Computed values

r2SCAN+rVV10 predicts that AlMe2(OiPr) adsorbed on bare AlN(10-10) (coverage 0.59 per nm², intact) (remark: not checked against measurements; counts from the monomer, though the vapour can be largely dimers; at best metastable, as a reacted form is lower in r2SCAN+rVV10) has an energy of adsorption, negative when adsorption is favorable of -4.09 eV. RPBE-D3//r2SCAN+rVV10 gives HCHO adsorbed on the hydroxylated monoclinic ZrO₂ (1̄11) surface (4.5 bridging OH/nm²) (intact molecule, surface coverage 0.75 nm^-2) (remark: not checked against measurements; a bond of the surface opens) an energy of adsorption, negative when adsorption is favorable of -1.14 eV. r2SCAN+rVV10//rev-vdW-DF2 gives O2 adsorbed on Ir(111) precovered with 1.9 acac per nm² (1.61 nm² cell, acac: acetylacetonate) (remark: the same calculation in rev-vdW-DF2 missed its lab check on clean surfaces; an adsorbed state may be short-lived) an E_ad (negative = bound) of -1.87 eV. vdW-DF2 gives Cr(CO)6 adsorbed on bare W(110) (coverage 0.88 per nm², intact) (remark: the same calculation in r2SCAN+rVV10 missed its lab check; at best metastable, as a reacted form is lower in r2SCAN+rVV10) an energy of adsorption, negative when adsorption is favorable of -1.72 eV. RPBE//rev-vdW-DF2 predicts that RhCl3 adsorbed on Si-terminated MnP-type RhSi(011) (axes b < a < c) precovered with 3.8 N(CH3)2 per nm² (1.58 nm² cell) (remark: the same calculation in rev-vdW-DF2 missed its lab check on clean surfaces; the layer rearranges into a higher form than its reference, and a lower one may exist; an adsorbed state may be short-lived; it may split as it lands) has an E_ad (negative = bound) of -2.33 eV and an E_ads − E_ads(clean surface), positive if weaker of 1.05 eV. r2SCAN+rVV10 gives Sn(NMe2)4 adsorbed on bare TiN(100) (intact molecule, surface coverage 0.86 nm^-2) (remark: this method missed its lab check; at best metastable, as a reacted form is lower in r2SCAN+rVV10) an energy of adsorption, negative when adsorption is favorable of -1.44 eV. rev-vdW-DF2 predicts that Mo/N-terminated β-Mo₂N(001) with adsorbed MoF₃ (remark: this method missed its lab check) has an E_ad (negative = bound) of -4.79 eV and a ΔE_f (vs. Mo(s), HF(g), H₂(g)) of -3.28 eV. optB88-vdW//rev-vdW-DF2 gives SiCl₄ on the Si-terminated C49-TiSi₂(021) surface (a < c < b) (remark: the same calculation in rev-vdW-DF2 missed its lab check) an E_ad (negative = bound) of -0.46 eV and a reaction energy to form it from the gases HCl, SiH₄ and H₂ of -3.72 eV. RPA+rSE@PBEsol//r2SCAN+rVV10 predicts that HfCl₄ on 1 ML H-capped Si(111) (one H atop each top Si) (intact molecule, surface coverage 0.87 nm^-2) (remark: not checked against measurements) has an energy of adsorption, negative when adsorption is favorable of -0.40 eV. RPBE-D3//r2SCAN+rVV10 predicts that CH4 adsorbed on hydroxylated bixbyite Y2O3(111), with 3.1 bridging OH per nm² (coverage 0.52 per nm², intact) (remark: not checked against measurements) has an energy of adsorption, negative when adsorption is favorable of -0.33 eV. HSE06-D3//r2SCAN+rVV10 predicts that AlMe3 adsorbed on β-Si3N4(10-10) with 4.5 NH2 and 4.5 NH per nm² (intact molecule, surface coverage 0.76 nm^-2) (remark: not checked against measurements; counts from the monomer, though the vapour can be largely dimers) has an energy of adsorption, negative when adsorption is favorable of -1.69 eV. HSE06-D3//r2SCAN+rVV10 gives SiH₃/hydroxylated α-Al₂O₃(0001), bridging OH density 15.3 nm⁻² (intact molecule, surface coverage 0.73 nm^-2) (remark: not checked against measurements) an energy of adsorption, negative when adsorption is favorable of -0.39 eV. RPBE-D3//r2SCAN+rVV10 gives SiH2(NHtBu)2 adsorbed on bare InP(110) (intact molecule, surface coverage 0.68 nm^-2) (remark: the same calculation in r2SCAN+rVV10 missed its lab check) an energy of adsorption, negative when adsorption is favorable of -1.08 eV. rev-vdW-DF2//r2SCAN+rVV10 predicts that N adatom on clean GaN(101̄0) (at an adsorbate coverage of 1.01 per square nanometre) (remark: not checked against measurements; at best metastable, as a reacted form is lower in r2SCAN+rVV10; a bond of the surface opens) has an energy of adsorption, negative when adsorption is favorable of -2.89 eV and an adsorption energy relative to ½ N₂ of 2.26 eV. r2SCAN+rVV10 predicts that butanal adsorbed on bare Cu2O(111) (coverage 0.81 per nm², intact) has an energy of adsorption, negative when adsorption is favorable of -1.33 eV. optB88-vdW//rev-vdW-DF2 gives H₂ adsorbed on Mo(321) with an Si precoverage of 16.2 nm⁻² (surface cell area 1.11 nm²) (remark: the same calculation in rev-vdW-DF2 missed its lab check on clean surfaces) an E_ad (negative = bound) of -0.09 eV.